When triclinic AlBiGaP (P1) is calculated with PET-OMat-S (machine-learned potential), the bulk modulus K is 50 GPa.
When fcc Mg is calculated with RPBE, the bulk modulus K is 30 GPa. Experimentally, Mg (P63/mmc) has a bulk modulus of 36.9 GPa.
We ran SevenNet-0 (machine-learned potential) on K2TaVS6 (P4/mmm) and found that its bulk modulus K is 67 GPa.
When tetragonal C2PbSn (P-4m2) is calculated with PBEsol, the bulk modulus K is 117 GPa.
When cubic Cu2O (Pn-3m) is calculated with r2SCAN+D3(BJ), the bulk modulus K is 130 GPa. When it is measured, the bulk modulus is 105 GPa.
We ran PET-OMat-S (machine-learned potential) on TaNiSi (F-43m) and found that its bulk modulus K is 196 GPa.
We ran MACE-MPA-0 (machine-learned potential) on monoclinic LuN8O6Si6Y3 (Cm) and found that its bulk modulus K is 168 GPa.
We ran PET-OMAD-S (machine-learned potential) on tetragonal CaMgSi (P4/nmm) (constrained to the BaMgSi lattice) and found that its bulk modulus K is 19 GPa.
We ran MACE-MPA-0 (machine-learned potential) on rhombohedral AlGaIn2O6 (R3) and found that its bulk modulus K is 180 GPa.
We ran PET-OMAD-S (machine-learned potential) on trigonal B2InSb3 (P3m1) and found that its bulk modulus K is 59 GPa.
When rocksalt BaS (Fm-3m) is calculated with rSCAN, the bulk modulus K is 44 GPa. As measured, BaS (Fm-3m) has a bulk modulus of 55.6 GPa.
We ran PBEsol on hexagonal Hf2N2S (P6_3/mmc) and found that its bulk modulus K is 184 GPa.